Simulation summary

ordered AlP0.5As0.5 (R3m), Se_As, +1.5% equibiaxial strain in (0001) ∥ cubic {111}, replacing 1 in every 7
functional: PET-OMat-S (machine-learned potential)
energy of substitution: -0.2 eV

ZnCo2S4 (I41/amd), Sb substituting for Zn, 1 in 4
functional: MACE-MPA-0 (machine-learned potential)
energy of substitution: 1.9 eV

Bi2Pt (P31m), Ge_Bi (site 2 of 3), 1 out of 18
functional: SevenNet-0 (machine-learned potential)
energy of substitution: -0.1 eV

BiSbBr6 (R3), Pb_Bi, 1 out of 4
functional: PBE+D3(BJ)
energy of substitution: 0.7 eV

ordered Y3Sc0.5In0.5N4 (C2/m), Ba_Y (site 2 of 3), 1 out of 12
functional: DFT (PBE)
energy of substitution: 5.5 eV

delta-TiH2 (Fm-3m), F substituting for H, 1 in 16
functional: DFT-LDA
remark: doubtful: it includes the strain energy of another functional's geometry
energy of substitution: -2.1 eV

Ag2Na (P6/mmm), In_Ag, 1 out of 18
functional: PET-OMat-S (machine-learned potential)
energy of substitution: -0.3 eV

GaInO3 (R32), Sn_In, 1 out of 8
functional: DFT-LDA
remark: doubtful: it includes the strain energy of another functional's geometry
energy of substitution: 0.9 eV

ordered Mg0.5Hg0.5S (R3m), Li_Mg, 1 out of 7
functional: PBE+D3(BJ)
remark: doubtful: it includes the strain energy of another functional's geometry
energy of substitution: 1.4 eV

gamma-Ge3N4 (Fd-3m), C substituting for N, 1 in 16
functional: SevenNet-l3i5 (machine-learned potential)
energy of substitution: 2.1 eV

Ti3SnS8, Bi substituting for Ti in a sheet, 1 in 9
functional: DFT (PBE)
energy of substitution: 3.9 eV

Hg3Cd3S2Se4 (P3m1), P_Se (site 2 of 4), 1 out of 12
functional: MACE-MPA-0 (machine-learned potential)
energy of substitution: 0.9 eV

NbNaS2 (P63/mmc), Mg_Na, 1 out of 8
functional: PET-OMat-S (machine-learned potential)
energy of substitution: 0.7 eV

α-Al2O3 (R-3c), F substituting for O, 1 in 24
functional: WC
remark: doubtful: it includes the strain energy of another functional's geometry
energy of substitution: 4.1 eV

ordered Cd0.5Mg0.25Zn0.25S0.75Te0.25 (Pm), Tl_Cd (next to 3 S and 1 Te), 1 out of 8
functional: DFT (PBEsol)
energy of substitution: 1.4 eV

B2NP (R3m), Ge_P, 1 out of 7
functional: r2SCAN meta-GGA
energy of substitution: 2.8 eV